First-principles data

Calculations on [Ge(HO2)(OH)4]⁻ in aqueous solution (trigonal bipyramidal, singlet, ligand bound by 1 O, protonated at O; ligand, in any protonation state: peroxide) with B3LYP-D4/C-PCM with 12 explicit outer waters yield a mean bond length from Ge to the ligand's O of 2.008 Å, a mean bond length from Ge to hydroxide of 1.825 Å, a number of hydrogen bonds donated to the outer waters of 4 and a number of hydrogen bonds accepted from the outer waters of 8.